Simulation summary

We ran ωB97M-V/SMD//B3LYP-D4 with 12 explicit outer waters on the aqueous complexation reaction [Fe(H2O)6]³⁺ + C2H3N4⁻ = [Fe(C2H4N4)(OH)(H2O)4]²⁺ + H2O (ligand, in any protonation state: 3-amino-1,2,4-triazole) (remark: this method missed its lab check; the method's mean absolute error on like measurements is 1.8 log units) and found that its log10 of the binding constant at 25 °C is 12.6 and its standard Gibbs energy of reaction at 25 °C is -72.1 kJ/mol.
We ran PBE0-D3(BJ)/SMD//B3LYP-D4 with 12 explicit outer waters on the ligand exchange [Cu(H2O)6]²⁺ + C5H7O2⁻ ⇄ [Cu(C5H7O2)(H2O)4]⁺ + 2 H2O in aqueous medium (ligand, in any protonation state: acetylacetonate) (remark: the same calculation in ωB97M-V/SMD missed its lab check; the method's mean absolute error on like measurements is 2.2 log units) and found that its log10 of the binding constant at 25 °C is 12.9.
We ran PBE0-D3(BJ)/SMD//B3LYP-D4 with no outer waters on [FeCl5(H2O)]²⁻(aq) + Cl⁻(aq) ⇌ [FeCl6]³⁻(aq) + H2O (remark: the same calculation in ωB97M-V/SMD missed its lab check; the method's mean absolute error on like measurements is 8.8 log units) and found that its log10 of the binding constant at 25 °C is -4.8.
When the aqueous-phase displacement of H2O from the [VCl(H2O)5]²⁺ ion by Cl⁻ to form [VCl2(H2O)4]⁺ is calculated with PBE0-D3(BJ)/SMD//B3LYP-D4 with no outer waters (remark: the same calculation in ωB97M-V/SMD missed its lab check; the method's mean absolute error on like measurements is 8.8 log units), the log10 of the binding constant at 25 °C is 8.7.